DFT results

We ran DFT-PBEsol on SiO2 (P212121) (-1% biaxial strain parallel to (010)) and found that its harmonic mean of the directional hole effective masses is 1.847 m0, its strain energy E_s is 0.711 meV atom⁻¹ and its avg. in-plane stress (+ = tension) is -0.362 GPa.
When C30H18 (C2/c) (at 4 GPa) is calculated with AK13, the harmonic mean of the directional hole effective masses is 1.521 m0.
We ran r2SCAN+D4 on C4OS5 (Pc) (at 2 GPa) and found that its harmonic mean of the directional hole effective masses is 1.563 m0.
We ran DFT (r2SCAN) on MnMg2CaSe4 (Fmmm) (remark: doubtful) and found that its harmonic mean of the directional hole effective masses is 0.743 m0.
When AlGaCu2Te2Se2 (C2) is calculated with DFT (r2SCAN), the harmonic mean of the directional hole effective masses is 0.263 m0.
We ran vdW-DF3-opt1 on CaAs4 (P21/c) and found that its harmonic mean of the directional hole effective masses is 0.587 m0.
We ran DFT (r2SCAN) on Na2ZnF4 (I4/mmm) and found that its harmonic mean of the directional hole effective masses is 1.204 m0.
We ran rVV10 on C20H12F2N4O4 (C2/c) (+1.5% biaxial strain parallel to (100)) (remark: doubtful) and found that its harmonic mean of the directional hole effective masses is 9.141 m0.
We ran DFT-PBEsol on Al4Ga2P3As3 (Pm) (-0.5% biaxial strain parallel to (001)) and found that its harmonic mean of the directional hole effective masses is 0.236 m0, its strain energy E_s is 0.613 meV atom⁻¹ and its avg. in-plane stress (+ = tension) is -0.869 GPa.
We ran DFT-PBEsol on CuAg4Cl5 (R3m) (remark: doubtful: the gap is so narrow that the bands may be inverted) and found that its harmonic mean of the directional hole effective masses is 1.053 m0.
We ran DFT (r2SCAN) on TlNa2Br3 (Immm) and found that its harmonic mean of the directional hole effective masses is 0.723 m0.
When C3H3BrN2O3 (P21/m) is calculated with DFT (LDA) (remark: doubtful), the harmonic mean of the directional hole effective masses is 2.480 m0.
When GaIn3S4 (Cm) (+2% biaxial strain parallel to (100)) is calculated with rev-vdW-DF2, the harmonic mean of the directional hole effective masses is 0.138 m0, the strain energy E_s is 5.329 meV atom⁻¹ and the avg. in-plane stress (+ = tension) is 1.690 GPa.
We ran DFT-PBEsol on HfLuNO2 (Imma) and found that its harmonic mean of the directional hole effective masses is 0.343 m0 and its median energy of optical excitations is 6.213 eV.
When Pb7SSe4Te2 (R-3m) is calculated with DFT-PBEsol (remark: doubtful), the harmonic mean of the directional hole effective masses is 0.106 m0.
When C6H6N4O2 (P-1) is calculated with DFT (LDA) (remark: doubtful), the harmonic mean of the directional hole effective masses is 4.915 m0.